Computed values

- IrSi in Pnma, migration of the Rh interstitial, b is the shortest and c the longest lattice vector: PBEsol on r2SCAN geometries (remark: not checked against measurements) migration barrier (along [010]) 1.53 eV, migration barrier (in all three dimensions) 2.51 eV, solution energy at the highest saddle (against bulk Rh) 3.34 eV, energy of the true interstitial above the lowest form, where it takes a host atom's site 0.00 eV, migration barrier as a true interstitial, never resting on a host atom's site 2.19 eV
- diffusion of the interstitial C in bulk fluorite NiSi2: DFT-r2SCAN (remark: not checked against measurements) migration barrier 0.57 eV
- hexagonal La2O3, migration of the B interstitial, path: the lowest for long-range travel within one plane, charge -1: DFT-HSE06 (remark: a change of spin could lower the barrier; not checked against measurements) migration barrier 1.80 eV
- B2Ti in P6/mmm, vacancy-mediated migration of Ca, substitutional on the Ti site, paired with V_Ti: DFT-r2SCAN (remark: not checked against measurements; activation energies built on it missed their lab check) migration barrier (within the (001) plane) 5.81 eV, upper bound on the migration barrier (in all three dimensions) 9.58 eV, top of the highest hop in which the guest moves (above the lowest guest-vacancy pair) 3.52 eV
- diffusion of the interstitial H in bulk NiAl: RPBE (remark: the same calculation in r2SCAN missed its lab check) migration barrier 0.50 eV
- AlSc in Pm-3m, vacancy-mediated migration of La, substitutional on the Sc site, paired with V_Sc: optB86b-vdW on r2SCAN geometries (remark: not checked against measurements; the whole cell distorts, so it may depend on the cell's size; an upper bound; activation energies built on it missed their lab check) migration barrier (in all three dimensions) 1.77 eV, top of the highest hop in which the guest moves (above the lowest guest-vacancy pair) 1.29 eV
- diffusion of the O interstitial or interstitialcy along the (10-12) twin boundary in WC-type TaN: DFT-r2SCAN (remark: not checked against measurements) migration barrier (along [1-210]) 1.39 eV, migration barrier (along [10-1-1]) 4.19 eV, migration barrier in the easiest direction minus the bulk's -2.86 eV, migration barrier in the easiest direction minus the bulk's, plus the segregation energy -6.17 eV
- RhSi in Pnma, migration of the W interstitial, b is the shortest and c the longest lattice vector: DFT-r2SCAN (remark: not checked against measurements) migration barrier (along [010]) 0.94 eV, migration barrier (within the (100) plane) 1.24 eV, migration barrier (in all three dimensions) 1.35 eV, solution energy at the highest saddle (against bulk W) 5.69 eV, energy of the true interstitial above the lowest form, where it takes a host atom's site 0.46 eV, migration barrier as a true interstitial, never resting on a host atom's site 0.48 eV
- NV2 in P-31m, migration of the Li interstitial: DFT-r2SCAN (remark: not checked against measurements) migration barrier (in all three dimensions) 0.98 eV, solution energy at the highest saddle (against bulk Li) 4.82 eV
- Si2Zr in Cmcm, vacancy-mediated migration of Pd, Zr-site substitution with a V_Zr partner, c < a < b setting: DFT-r2SCAN (remark: not checked against measurements; activation energies built on it missed their lab check) migration barrier (along [100]) 3.38 eV, upper bound on the migration barrier (within the (010) plane) 3.67 eV, top of the highest hop in which the guest moves (above the lowest guest-vacancy pair) 3.38 eV
- C2SiTi3 in P63/mmc, vacancy-mediated migration of Os, substitutional on the Si site, paired with V_Si: DFT-r2SCAN (remark: not checked against measurements; activation energies built on it missed their lab check) migration barrier (within the (001) plane) 0.83 eV, top of the highest hop in which the guest moves (above the lowest guest-vacancy pair) 0.83 eV
- B2Hf in P6/mmm, vacancy-mediated migration of Cr, substitutional on the Hf site, paired with V_Hf: PBEsol on r2SCAN geometries (remark: not checked against measurements; activation energies built on it missed their lab check) migration barrier (within the (001) plane) 5.76 eV, upper bound on the migration barrier (in all three dimensions) 8.93 eV, top of the highest hop in which the guest moves (above the lowest guest-vacancy pair) 4.05 eV
- AlIr in Pm-3m, vacancy-mediated migration of Na, substitutional on the Ir site, paired with V_Ir: RPBE on r2SCAN geometries (remark: not checked against measurements; an upper bound; activation energies built on it missed their lab check) migration barrier (in all three dimensions) 4.47 eV, top of the highest hop in which the guest moves (above the lowest guest-vacancy pair) 1.71 eV
- diffusion of the pair of substitutional Pd and a vacancy on Al sites in bulk L12 Al3Sc: DFT-r2SCAN (remark: not checked against measurements) migration barrier 1.36 eV
- CW in P-6m2, vacancy-mediated migration of Sc, substitutional on the W site, paired with V_W: RPBE on r2SCAN geometries (remark: not checked against measurements; activation energies built on it missed their lab check) migration barrier (within the (001) plane) 3.74 eV, upper bound on the migration barrier (in all three dimensions) 3.84 eV, top of the highest hop in which the guest moves (above the lowest guest-vacancy pair) 1.40 eV
- NiSi in Pnma, migration of the Os interstitial, b is the shortest and c the longest lattice vector: DFT-r2SCAN (remark: not checked against measurements) migration barrier (along [010]) 3.31 eV, upper bound on the migration barrier (within the (001) plane) 3.76 eV, upper bound on the migration barrier (in all three dimensions) 3.87 eV, solution energy at the highest saddle (against bulk Os) 4.40 eV, energy of the true interstitial above the lowest form, where it takes a host atom's site 2.51 eV, migration barrier as a true interstitial, never resting on a host atom's site 1.73 eV
- HfN in Fm-3m, migration of the Pd interstitial: optB86b-vdW on r2SCAN geometries (remark: not checked against measurements) migration barrier (in all three dimensions) 1.14 eV, solution energy at the highest saddle (against bulk Pd) 9.79 eV, energy of the true interstitial above the lowest form, where it takes a host atom's site 1.08 eV, migration barrier as a true interstitial, never resting on a host atom's site 0.06 eV
- NZr in Fm-3m, migration of the Pd interstitial: DFT-r2SCAN (remark: not checked against measurements) migration barrier (in all three dimensions) 0.73 eV, solution energy at the highest saddle (against bulk Pd) 8.89 eV, energy of the true interstitial above the lowest form, where it takes a host atom's site 0.61 eV, migration barrier as a true interstitial, never resting on a host atom's site 0.14 eV
- diffusion of the pair of substitutional Ag and a vacancy on Si sites in bulk C11b MoSi2: RPBE (remark: not checked against measurements) migration barrier 0.78 eV
- CZr in Fm-3m, vacancy-mediated migration of Ta, substitutional on the Zr site, paired with V_Zr: DFT-r2SCAN (remark: not checked against measurements; a lower path may be missing; activation energies built on it missed their lab check) migration barrier (in all three dimensions) 5.56 eV, top of the highest hop in which the guest moves (above the lowest guest-vacancy pair) 5.56 eV
- CTa2 in P-3m1, vacancy-mediated migration of Ir, substitutional on the Ta site, paired with V_Ta: optB86b-vdW on r2SCAN geometries (remark: not checked against measurements; activation energies built on it missed their lab check) migration barrier (within the (001) plane) 2.68 eV, upper bound on the migration barrier (in all three dimensions) 3.41 eV, top of the highest hop in which the guest moves (above the lowest guest-vacancy pair) 2.58 eV
- NbSi2 in P6222, vacancy-mediated migration of Rh, substitutional on the Nb site, paired with V_Nb: PBEsol on r2SCAN geometries (remark: not checked against measurements; an upper bound; activation energies built on it missed their lab check) migration barrier (along [001]) 4.97 eV, upper bound on the migration barrier (in all three dimensions) 5.09 eV, top of the highest hop in which the guest moves (above the lowest guest-vacancy pair) 4.02 eV
- MoP in P-6m2, Rh migration by the interstitial mechanism: optB86b-vdW on r2SCAN geometries (remark: not checked against measurements) migration barrier (along [001]) 1.79 eV, migration barrier (in all three dimensions) 2.26 eV, solution energy at the highest saddle (against bulk Rh) 6.35 eV
- anatase (O2Ti), migration of the Ru interstitial, path: the lowest for long-range travel, charge +2: DFT-PBEsol (remark: not checked against measurements) migration barrier 1.54 eV, migration volume (positive if pressure raises the barrier) 0.2 Å³, slope of the migration barrier with tensile biaxial strain in the (001) plane -38 meV/%, slope of the migration barrier with tensile strain under uniaxial stress along [100] (minimum over orientations) -63 meV/%, slope of the migration barrier with tensile strain under uniaxial stress along [100] (maximum over orientations) 31 meV/%
- N5Ta4 in I4/m, migration of the Y interstitial: PBEsol on r2SCAN geometries (remark: not checked against measurements; a lower path may be missing) migration barrier (along [001]) 5.46 eV, upper bound on the migration barrier (in all three dimensions) 5.59 eV, solution energy at the highest saddle (against bulk Y) 5.17 eV
- Al2Cu in I4/mcm, vacancy-mediated migration of Co, starting from an Co_Al–V_Al pair, whose minimum-energy arrangement puts Co on the Cu sublattice: PBEsol on r2SCAN geometries (remark: not checked against measurements; activation energies built on it missed their lab check) migration barrier (in all three dimensions) 1.27 eV, top of the highest hop in which the guest moves (above the lowest guest-vacancy pair) 1.28 eV
- TiC in Fm-3m, Li migration by the interstitial mechanism: optB86b-vdW on r2SCAN geometries (remark: not checked against measurements) migration barrier (in all three dimensions) 1.53 eV, solution energy at the highest saddle (against bulk Li) 5.33 eV
- Al2Au in Fm-3m, vacancy-mediated migration of Ga, substitutional on the Al site, paired with V_Al: RPBE on r2SCAN geometries (remark: not checked against measurements; activation energies built on it missed their lab check) migration barrier (in all three dimensions) 0.87 eV, top of the highest hop in which the guest moves (above the lowest guest-vacancy pair) 0.62 eV
- diffusion of the pair of substitutional Cl and a vacancy on Al sites along the coincidence interface of Al-terminated θ-CuAl2(001) with O-terminated α-quartz SiO2(0001), 3:5 supercell match, relative rotation 15°, with the strain (3.5% and -0.4%) applied to SiO2: DFT-r2SCAN (remark: this method missed its lab check; an idealized interface) migration barrier (along [010]) 3.17 eV, migration barrier (along [-100]) 3.17 eV, migration barrier in the easiest direction minus the bulk's 1.95 eV, migration barrier in the easiest direction minus the bulk's, plus the segregation energy -1.56 eV
- diffusion of the interstitial N along the coincidence interface of C54 TiSi2(001) with Ta-terminated WC-type TaN(0001), matched at 7:19 surface cells, rotated by 4.2°, TaN strained by -1.2% and -1.8%, with a the shortest axis and c the longest: DFT-PBEsol (remark: the same calculation in r2SCAN missed its lab check; an idealized interface; not relaxed in its magnetic state) migration barrier (along [110]) 2.20 eV, migration barrier (in the plane, perpendicular to [110]) 2.20 eV, migration barrier in the easiest direction minus the bulk's 1.39 eV, migration barrier in the easiest direction minus the bulk's, plus the segregation energy -1.00 eV
- the Ni vacancy on Al-terminated D513 Ni2Al3(10-11), ideal cut, lowest-energy termination: DFT-PBEsol (remark: the same calculation in r2SCAN missed its lab check on pure metals' adatoms; a lower path may exist) migration barrier (across [010]) 1.94 eV, activation energy of diffusion, formation plus migration (across [010], stoichiometric crystal at 300 °C) 2.29 eV
- Ni2Si in Pnma, Mn migration by the interstitial mechanism, axes b < a < c: PBEsol on r2SCAN geometries (remark: not checked against measurements) migration barrier (along [010]) 0.86 eV, migration barrier (in all three dimensions) 0.96 eV, solution energy at the highest saddle (against bulk Mn) 4.57 eV